[PBE] Sn2Pd3Ge (R-3m): mean density of states in a window of roughly ±0.2 eV centred on E_F = 0.407 states/eV per atom
[MACE-MPA-0 (machine-learned potential)] SnPbGe2 (R3m): min. optical phonon freq. at Γ (imag. as negative) = 29.50 cm-1
[r²SCAN] V2SbO5 (I4_1/amd): magnetic moment = 0.5 Bohr magnetons per atom
[r2SCAN+rVV10] PbSrSn2O6 (P-6m2): computed minimum direct band gap = 3.090 eV
[MACE-MPA-0 (machine-learned potential)] Ti2RuCu (P4/mmm): enthalpy of formation = -0.4 eV atom⁻¹
[r2SCAN+D3(BJ)] Se (Pm-3m): mean density of states in a window of roughly ±0.2 eV centred on E_F = 0.457 states/eV per atom, average Fermi velocity = 16.84 10⁵ m/s
[PBE] ordered Mg0.5Hg0.5S (R3m) (remark: doubtful): static ε_r = 13
[r²SCAN] K4ZnAsP (R3m), +1.5% uniaxial strain parallel to [11-20]: conduction-band effective mass = 0.28 m_e
[revPBE+D3] LaCl3 (P6_3/m), fixed LaBr3 cell: computed minimum direct band gap = 3.282 eV [experiment: LaCl3 (hexagonal, P63/m): band gap 7.0 eV (single crystal, Ce-doped)]
[SevenNet-0 (machine-learned potential)] TaMoCo6 (P4/mmm): enthalpy of formation = -0.1 eV atom⁻¹
[AM05] MnB2 (P6/mmm), biaxially strained by -3% in the (0001) plane: computed bandgap energy = 0.0 eV [experiment: unstrained MnB2 (P6/mmm): band gap 0 eV (a metal, no gap)]
[PBEsol] ScBi2FeO6 (R3), +2% biaxial strain in the (0001) plane (remark: not the ground state): ε_⊥ (normal to the (0001) plane) = -1.507 %
[PBEsol] ScV2N2Br (P-6m2), +3% uniaxial strain parallel to [1-100]: mean density of states in a window of roughly ±0.2 eV centred on E_F = 0.727 states/eV per atom, strain-induced change in total energy = 8.736 meV atom⁻¹, axial stress under uniaxial loading (tensile positive) = 7.207 GPa
[r²SCAN] Ta3Ti2C5 (I4/mmm): mean atomic volume = 11 A^3/atom
[PBE] ZrGeSi2O8 (P2/m), +2% biaxial strain in (100), no Poisson relaxation: hole effective mass m_h* harmonically averaged over directions = 1.726 m_e, strain-induced change in total energy = 13.05 meV atom⁻¹, average in-plane stress (σ_xx + σ_yy)/2 (tensile > 0) = 10.51 GPa
[LDA] Sc2Sb2Se3Te3, nanosheet (remark: doubtful): electron affinity (EA) = 4.9 eV
[r²SCAN] CsLuC2O6 (C2/c), -1% uniaxial strain parallel to [100] (remark: doubtful): hole effective mass m_h* harmonically averaged over directions = 2.942 m_e
[r²SCAN] hexagonal close-packed Y, uniaxial strain ∥ [11-20]: +1.5%, transverse dimensions constant: min. optical phonon freq. at Γ (imag. as negative) = 86.25 cm-1
[HSE06+D3(BJ)] ordered Ga0.5Al1.5S3 (R3), +1.6% biaxial strain in (0001), no Poisson relaxation: computed minimum direct band gap = 2.890 eV
[PBEsol] TiSiO4 (Cmmm): hole effective mass m_h* harmonically averaged over directions = 1.782 m_e, arithmetic mean of the Voigt and Reuss shear moduli = 149.7 GPa, Hill-averaged Young's modulus = 375.9 GPa, isotropic Poisson ratio (VRH) = 0.256, polycrystalline P-wave velocity = 10.36 km/s
[vdW-DF2] RbBiRu2O6 (P4/mmm): mean density of states in a window of roughly ±0.2 eV centred on E_F = 0.549 states/eV per atom
[PBEsol] ordered Ga0.5Al0.5N (Pmn2_1): enthalpy of formation = -1.1 eV atom⁻¹
[optB86b-vdW] Mn3Co3GaPb (P4mm), fixed Mn3Co3GaGe cell: computed bandgap energy = 0.0 eV
[PBE] ordered W0.5Mo0.5Se2, nanosheet: electron affinity (EA) = 3.6 eV